compound; theory; remark; result
LaS(100) [Fm-3m]/BaTiO3(100) [Amm2]; r²SCAN+rVV10; this method failed a lab check: work of separation; work of separation 3.01 J/m²
CuAu3(111) [Pm-3m]/Ho(0001) [P63/mmc]; r²SCAN+rVV10; -; "work of separation 3.36 J/m²; shortest distance across 2.80 Å; contact potential 1.92 eV"
Cu(100) [Fm-3m]/NiO(100) [Fm-3m]; r²SCAN+rVV10; this method failed a lab check: work of separation; work of separation 1.62 J/m²
Cr(110) deposited on La-terminated La2SiO5(010); r²SCAN+rVV10; this method failed a lab check: a work of adhesion's change between two substrates; "work of separation 1.37 J/m²; work of adhesion (at most twice the metal's surface energy) 1.37 J/m²; contact angle 124 degrees"
Sb2Te(0001) [P-3m1]/CuAlO2(10-10) [P63/mmc]; r²SCAN+rVV10; this method failed a lab check: work of separation; work of separation 0.45 J/m²
Al2O3(0001) [R-3c]/SnO2(100) [P42/mnm]; r²SCAN+rVV10; -; "work of separation 0.78 J/m²; shortest distance across 1.87 Å; interface dipole -0.32 eV"
ScAl3(100) [Pm-3m]/PtSn(10-10) [P63/mmc]; r²SCAN+rVV10; -; "work of separation 2.21 J/m²; shortest distance across 2.44 Å; contact potential -0.10 eV"
Sc2Si2O7(010) [C2/m]/Mg2Sn(111) [Fm-3m]; r²SCAN+rVV10; -; "work of separation 1.50 J/m²; shortest distance across 1.96 Å; interface dipole -1.02 eV"